- 3C-SiC in F-43m, Cr on Si's site: r2SCAN with HSE06 band edges emission FWHM at 300 K for electron capture in charge state +1 0.43 eV
- SrZrP2O8 in P-1, no. 2, v(Sr): r2SCAN with HSE06 band edges emission FWHM at 300 K for electron capture in charge state -1 0.88 eV
- BiAl2Sb in I-42d, no. 122, O(Bi): r2SCAN+rVV10 with HSE06 band edges emission FWHM at 300 K for electron capture in charge state +1 0.30 eV
- ceria (CeO2) in Fm-3m, interstitial O: r2SCAN with HSE06 band edges (remark: further charges may be stable) PL band width W(300 K) for hole capture by the -2 state 0.44 eV